Simulation summary

With r²SCANh, we obtain for orthorhombic AlIn₂P₃ (#44) a static dielectric constant of 10.9.